Sr2RhO4 (strontium rhodium oxide) (space group I4/mmm), isolated Cu solute atom by DFT-r2SCAN (remark: it replaces Rh; with a chemical potential of -1.28 eV for the replaced atom) -> heat of solution from its element -0.50 eV
AgCuAl2Te4 (space group I-42m), Al on Cu's site, in the growth that favours it most by r2SCAN+rVV10 with HSE06 band edges -> formation energy with Fermi level in mid gap 1.44 eV
orthorhombic Si2N2O (space group Cmc21), migration of the magnesium interstitial, doubly positive by DFT-HSE06 -> migration barrier (along [0 0 1]) 0.58 eV
MgTi2O2(PO4)2 (space group P21/c), Mg_{Ti} defect by r2SCAN with HSE06 band edges -> unpaired electrons (charge +1) 1, unpaired electrons (charge 0) 0.00, unpaired electrons (charge -1) 1, unpaired electrons (charge -2) 0.00